{"formula": "C20H17GeN", "sg": "P-1", "xc": "r2SCAN+rVV10", "zz component of the N electric-field-gradient tensor in its principal axis system [×10²¹ V/m²]": -7.71, "N quadrupolar asymmetry parameter ηQ": 0.16, "N quadrupolar coupling magnitude [MHz]": 3.81, "highest zero-field quadrupole resonance frequency of the N nuclei [MHz]": 3.01, "zz component of the Ge electric-field-gradient tensor in its principal axis system [×10²¹ V/m²]": 7.92, "Ge quadrupolar asymmetry parameter ηQ": 0.11}
{"formula": "NbRu3Ga2", "sg": "P4/mmm", "xc": "r2SCAN", "zz component of the Nb electric-field-gradient tensor in its principal axis system [×10²¹ V/m²]": 4.40, "Nb quadrupolar asymmetry parameter ηQ": 0.00, "Nb quadrupolar coupling magnitude [MHz]": 34.1, "highest zero-field quadrupole resonance frequency of the Nb nuclei [MHz]": 5.68, "zz component of the Ga electric-field-gradient tensor in its principal axis system [×10²¹ V/m²]": -1.14, "Ga quadrupolar asymmetry parameter ηQ": 0.00}
{"formula": "SrBe₂AsP", "sg": "I4mm, #107", "xc": "r2SCAN", "zz component of the Sr electric-field-gradient tensor in its principal axis system [×10²¹ V/m²]": -1.38, "Sr quadrupolar asymmetry parameter ηQ": 0.00, "Sr quadrupolar coupling magnitude [MHz]": 10.2, "highest zero-field quadrupole resonance frequency of the Sr nuclei [MHz]": 1.69, "zz component of the Be electric-field-gradient tensor in its principal axis system [×10²¹ V/m²]": -0.024, "Be quadrupolar asymmetry parameter ηQ": 0.22}
{"formula": "GaCrTe₃", "sg": "Pnma, #62", "xc": "r2SCAN+rVV10", "zz component of the Ga electric-field-gradient tensor in its principal axis system [×10²¹ V/m²]": -1.92, "Ga quadrupolar asymmetry parameter ηQ": 0.52, "Ga quadrupolar coupling magnitude [MHz]": 7.93, "highest zero-field quadrupole resonance frequency of the Ga nuclei [MHz]": 4.14, "zz component of the Cr electric-field-gradient tensor in its principal axis system [×10²¹ V/m²]": 0.95, "Cr quadrupolar asymmetry parameter ηQ": 0.65}
{"formula": "Ni₂InAl", "sg": "P6₃/mmc, #194", "xc": "r2SCAN", "zz component of the Ni electric-field-gradient tensor in its principal axis system [×10²¹ V/m²]": -1.65, "Ni quadrupolar asymmetry parameter ηQ": 0.00, "Ni quadrupolar coupling magnitude [MHz]": 6.47, "highest zero-field quadrupole resonance frequency of the Ni nuclei [MHz]": 3.23, "zz component of the In electric-field-gradient tensor in its principal axis system [×10²¹ V/m²]": -7.16, "In quadrupolar asymmetry parameter ηQ": 0.00}
{"formula": "MgC₂S₂O₆F₆", "sg": "R3̄, #148", "xc": "r2SCAN+rVV10", "zz component of the S electric-field-gradient tensor in its principal axis system [×10²¹ V/m²]": -0.91, "S quadrupolar asymmetry parameter ηQ": 0.00, "S quadrupolar coupling magnitude [MHz]": 1.53, "highest zero-field quadrupole resonance frequency of the S nuclei [MHz]": 0.766, "zz component of the O electric-field-gradient tensor in its principal axis system [×10²¹ V/m²]": 12.6, "O quadrupolar asymmetry parameter ηQ": 0.22}
{"formula": "Nb₄ZnInC₂", "sg": "P6̄m2, #187", "xc": "r2SCAN", "zz component of the Zn electric-field-gradient tensor in its principal axis system [×10²¹ V/m²]": -8.21, "Zn quadrupolar asymmetry parameter ηQ": 0.00, "Zn quadrupolar coupling magnitude [MHz]": 24.2, "highest zero-field quadrupole resonance frequency of the Zn nuclei [MHz]": 7.27, "zz component of the In electric-field-gradient tensor in its principal axis system [×10²¹ V/m²]": -21.3, "In quadrupolar asymmetry parameter ηQ": 0.00}
{"formula": "Ag₂CuFeF₇", "sg": "C2/c, #15", "xc": "r2SCAN+U", "zz component of the Cu electric-field-gradient tensor in its principal axis system [×10²¹ V/m²]": -21.9, "Cu quadrupolar asymmetry parameter ηQ": 0.89, "Cu quadrupolar coupling magnitude [MHz]": 117, "highest zero-field quadrupole resonance frequency of the Cu nuclei [MHz]": 65.5, "zz component of the Fe electric-field-gradient tensor in its principal axis system [×10²¹ V/m²]": 3.87, "Fe quadrupolar asymmetry parameter ηQ": 0.97}
{"formula": "Hf₆RhTe₂", "sg": "P6̄2m, #189", "xc": "r2SCAN", "zz component of the Rh electric-field-gradient tensor in its principal axis system [×10²¹ V/m²]": 12.8, "Rh quadrupolar asymmetry parameter ηQ": 0.00, "zz component of the Te electric-field-gradient tensor in its principal axis system [×10²¹ V/m²]": -9.08, "Te quadrupolar asymmetry parameter ηQ": 0.00}
{"formula": "Ti₄ZnSnC₂", "sg": "P6̄m2, #187", "xc": "r2SCAN", "zz component of the Zn electric-field-gradient tensor in its principal axis system [×10²¹ V/m²]": -10.5, "Zn quadrupolar asymmetry parameter ηQ": 0.00, "Zn quadrupolar coupling magnitude [MHz]": 31.1, "highest zero-field quadrupole resonance frequency of the Zn nuclei [MHz]": 9.33, "zz component of the Sn electric-field-gradient tensor in its principal axis system [×10²¹ V/m²]": -29.8, "Sn quadrupolar asymmetry parameter ηQ": 0.00}
{"formula": "CsRu(SO4)2", "sg": "C2/m", "xc": "r2SCAN", "zz component of the Cs electric-field-gradient tensor in its principal axis system [×10²¹ V/m²]": -7.50, "Cs quadrupolar asymmetry parameter ηQ": 0.62, "Cs quadrupolar coupling magnitude [MHz]": 0.622, "highest zero-field quadrupole resonance frequency of the Cs nuclei [MHz]": 0.128, "zz component of the Ru electric-field-gradient tensor in its principal axis system [×10²¹ V/m²]": -16.7, "Ru quadrupolar asymmetry parameter ηQ": 0.62}
{"formula": "AgRhAsO₆", "sg": "P3̄1c, #163", "xc": "r2SCAN", "zz component of the Ag electric-field-gradient tensor in its principal axis system [×10²¹ V/m²]": 0.42, "Ag quadrupolar asymmetry parameter ηQ": 0.00, "zz component of the Rh electric-field-gradient tensor in its principal axis system [×10²¹ V/m²]": -6.84, "Rh quadrupolar asymmetry parameter ηQ": 0.00, "zz component of the As electric-field-gradient tensor in its principal axis system [×10²¹ V/m²]": 2.61, "As quadrupolar asymmetry parameter ηQ": 0.00}